Simulation summary

r²SCAN gives Ar bound to the Ti vacancy in TiSi (Pnma) (Ar coordination: 7 Si + 4 Ti) a nearest Ar–Si separation of 2.51 Å, a nearest Ar–Ti separation of 2.76 Å and an off-centre distance of argon from the closest ideal titanium site (vacated) of 0.54 Å.
r2SCAN ΔSCF on HSE06 geometries predicts that a Si atom (bonded to 4 Si at 2.36 to 2.38 Å; 5.6 Å from the defect's centre; 1.7 Å into the Si from the Si/SiO2 interface at the channel's upper face) at interstitial H (charge 0; spin moment 1 μB; 1.4 Å into the amorphous SiO2 from the Si/SiO2 interface at the channel's upper face) in a stack of HfO2/SiO2 on Si(001) (remark: atoms' shifts narrowly missed their lab check; one small model of the interface; the mean of any spin-split line; the frozen core made Si's shifts 12% too large in test molecules) has a ΔE_B(Si 2p) relative to the same atom in the defect-free system of -0.01 eV.
r²SCAN gives the Sc–N complex (Sc_Ga–N_i) in wurtzite GaN (P63mc) (most favourable atomic arrangement for each defect charge) (remark: not checked against measurements) an algebraically smallest eigenvalue of P_ij, the elastic dipole tensor, in the 0 charge state (positive if the crystal expands) of 14.0 eV, a median of the three elastic dipole tensor eigenvalues for the defect with charge 0 (positive when the crystal tends to expand) of 17.1 eV and a maximum eigenvalue of the elastic dipole tensor P_ij for q = 0 (positive = expansive) of 27.7 eV.
TASK on r2SCAN geometries gives P-4m2 InAlP2 doped with 1.4×10^21 cm^-3 S on P sites (6.25% substitution) (neutral dopants arranged periodically in an ordered alloy, fixed undoped r2SCAN cell, without spin-orbit interaction) (remark: not checked against measurements) a Fermi energy measured from the bottom of the conduction band for rigid filling of the undoped host bands with as many electrons of 0.275 eV and a Fermi-level density of states N(E_F) for the same number of electrons in rigid host bands of 6.9e+21 per eV per cm³.
rev-vdW-DF2 gives CH3* on PF3-precovered Si-terminated t-MoSi2(112) (4.0 PF3 per nm²) (1.24 nm² surface supercell) (remark: this method missed its lab check on clean surfaces; the surface itself rearranges; the layer rearranges into a lower form than its reference; an adsorbed state may be short-lived; the layer has a lower arrangement that the search missed; the search may have missed a lower arrangement of the layer) a chemisorption or physisorption energy (negative if bound) of -2.88 eV.
LAK on r2SCAN geometries predicts that an In atom (neighbours O at 2.04, 2.11, 2.16 and 2.51 Å; nearest metal Zn at 3.05 Å; 1.94 Å from the defect) with the most spin in its sphere at an O vacancy with one H 4.1 Å away (charge 0; as H on metal; the missing O was bonded to 2 In and 1 Zn; the metals nearest to the vacant site are In at 1.8 Å, In at 1.9 Å, Zn at 2.2 Å, Zn at 2.5 Å and In at 3.5 Å) in a-InGaZnO4 (low density, 5.24 g/cc) (remark: a learned potential made the glass; this form is never the stable one in HSE06) has a spin-up minus spin-down s-electron count in the atomic PAW sphere of 0.090 electrons, a l = 1 projected spin population in the atom's PAW augmentation sphere of 0.070 electrons and a d-orbital spin population in the atom's PAW sphere of 0.008 electrons.
RPBE on r2SCAN geometries gives Pt_i diffusion in NbC (Fm-3m) (remark: not checked against measurements; the ideal crystal is unstable in this method) a migration barrier in all three dimensions of 3.03 eV, a solution energy at the highest saddle point, relative to bulk Pt of 10.05 eV, an E_int − E_min, with E_int for the true interstitial and E_min for the lowest-energy form, on a host site of 1.13 eV and a migration barrier for purely interstitial diffusion, without occupying a host lattice site of 1.90 eV.
HISS predicts that Au on Ti's site in rutile TiO2 (P42/mnm) (net spin 0 μB at charge -1 and 1 μB at charge -2) (remark: depends on the cell's size; a lower state was found) has a configuration coordinate displacement ΔQ for the -1/-2 transition of 1.68 amu^½ Å and a largest atomic displacement between the -1 and -2 charge states of 0.16 Å.